AsGe$_{3}$LiTe$_{5}$ (R3m, No. 160), (10$\bar{1}$7) surface
functional: r2SCAN+rVV10
remark: perhaps lowered by a distortion
surface energy: 0.39 J m⁻²

AuO$_{32}$Sn$_{8}$W$_{7}$ (P1, No. 1), (01$\bar{1}$) surface
functional: DFT-r2SCAN
surface energy: 0.30 J m⁻²

B$_{2}$Co$_{5}$Ti$_{3}$ (P4/mbm, No. 127), (100) surface
functional: DFT-r2SCAN
surface energy: 2.83 J m⁻²

Ag$_{7}$AuNb$_{4}$O$_{24}$Ta$_{4}$ (I4mm, No. 107), (103) surface
functional: DFT-r2SCAN
remark: perhaps lowered by a distortion
surface energy: 1.18 J m⁻²

BaRu$_{4}$Sn$_{6}$ (I$\bar{4}$2m, No. 121), (110) surface
functional: RPBE
surface energy: 0.91 J m⁻²

AlCdZr$_{2}$ (P4/mmm, No. 123), (103) surface
functional: DFT-r2SCAN
surface energy: 1.72 J m⁻²

P$_{12}$Ru$_{4}$Tb (Im$\bar{3}$, No. 204), (100) surface
functional: DFT-r2SCAN
surface energy: 1.35 J m⁻²

Cl$_{9}$K$_{3}$Mo$_{2}$ (P6$_{3}$/m, No. 176), (0001) surface
functional: r2SCAN+U+rVV10
surface energy: 0.19 J m⁻²

C$_{2}$SiZr$_{3}$ (P6$_{3}$/mmc, No. 194), (10$\bar{1}$1) surface
functional: DFT-r2SCAN
surface energy: 2.10 J m⁻²

Ho$_{3}$NOSe$_{2}$ (C2/m, No. 12), (112) surface
functional: DFT-r2SCAN
surface energy: 0.75 J m⁻²

ScRhTe (F-43m), (210) surface
functional: r2SCAN+rVV10
surface energy: 1.44 J m⁻²

CuSY$_{2}$ (Cmcm, No. 63), (111) surface
functional: DFT-r2SCAN
surface energy: 0.97 J m⁻²

Cu$_{3}$Sb$_{4}$Sc$_{3}$ (I$\bar{4}$3d, No. 220), (211) surface
functional: DFT-r2SCAN
remark: may be polar
surface energy: 0.96 J m⁻²

baddeleyite-type NbON (P21/c), (100) surface
functional: DFT-r2SCAN
surface energy: 1.31 J m⁻²

Hf2GaGe (P21/m), (111) surface
functional: DFT-r2SCAN
surface energy: 1.56 J m⁻²

Zr2FeNiSb2 (R3m), (01-15) surface, no spin
functional: DFT-r2SCAN
remark: may be polar
surface energy: 1.83 J m⁻²